Computed values

When AgPtSbS2 in Cmc21, no. 36 is calculated with r2SCAN, the heat of formation is -0.38 eV/atom.